Calculated properties

Calculations on Zn substituting for Ga in FeNiGa2 [P4/mmm] (1 in 16) with DFT-HSE06 (remark: doubtful: it includes the strain energy of another functional's geometry) yield a substitution energy of 0.29 eV.
With r2SCAN+rVV10+SOC, we obtain for a P-on-Sb substitution (PSb) in silver antimony disulfide (AgSbS2) [Pnma] (sublattice concentration 1/8) a substitution energy of 0.48 eV.
With DFT-PBEsol, we obtain for Mg substituting for In in Yb2Pd2In [P4/mbm] (1 in 6) a substitution energy of 0.59 eV.
With r2SCAN+D3(BJ)-ATM+SOC, we obtain for a Zr-on-La substitution (ZrLa) in Au1 La1 S2 [Pbcm] (sublattice concentration 1/8) a substitution energy of 3.13 eV.
Calculations on a Ti-on-Nb substitution (TiNb) in Nb1 Ni1 Ru2 [P4/mmm] (sublattice concentration 1/8) with DFT-HSE06 (remark: doubtful: it includes the strain energy of another functional's geometry) yield a substitution energy of -0.22 eV.
Calculations on a Bi-on-Se substitution (BiSe) (site 1 of 2) in a sheet of S2 Se4 Zr3 (sublattice concentration 1/12) with DFT-HSE06 (remark: doubtful: it includes the strain energy of another functional's geometry) yield a substitution energy of 3.08 eV.
With MACE-MPA-0 (machine-learned potential), we obtain for a Hf-on-Pb substitution (HfPb) (site 1 of 2) in trilead tetraoxide (Pb3O4) [Pbam] (sublattice concentration 1/12) a substitution energy of -7.42 eV.
Calculations on an Al-on-B substitution (AlB) (site 2 of 2) in β-mercury tetraborate (sublattice concentration 1/16) with PET-OMAD-S (machine-learned potential) yield a substitution energy of -0.34 eV.
With rSCAN, we obtain for a Te-on-Ta substitution (TeTa) in double perovskite strontium aluminum tantalate (sublattice concentration 1/4) (remark: doubtful: it includes the strain energy of another functional's geometry) a substitution energy of 8.82 eV.
With DFT-PBEsol, we obtain for a Pt-on-Rh substitution (PtRh) in Rh1 Si2 [C2/m] (sublattice concentration 1/12) a substitution energy of 0.13 eV.
With DFT-r2SCAN, we obtain for Sr substituting for Ba in BaSn2Ge2 [I4/mmm] (1 in 5) a substitution energy of 0.55 eV.
With DFT-PBEsol, we obtain for Y substituting for Ca (18-fold site) in Ca3Mg7In4 [P-1] (1 in 6) a substitution energy of -0.10 eV.
Calculations on a Nb-on-Ti substitution (NbTi) (site 1 of 2) in Ba1 O9 Sr2 Ti3 [P-3m1] (sublattice concentration 1/6) with DFT-PBEsol yield a substitution energy of 1.01 eV.
With PET-OMat-S (machine-learned potential), we obtain for Si substituting for In (site 2 of 2) in Ti12AgIn3 [P4/mmm] (1 in 6) a substitution energy of -1.30 eV.
Calculations on a Si-on-Ge substitution (SiGe) (4-fold site) in Ca2 Cu1 Ge3 Ir4 [C222] (sublattice concentration 1/9) with PET-OMat-S (machine-learned potential) yield a substitution energy of -0.50 eV.
Calculations on a Sb-on-Sn substitution (SbSn) in C6 Si5 Sn1 [P-4m2] (sublattice concentration 1/4) with r2SCAN+SOC yield a substitution energy of 1.64 eV.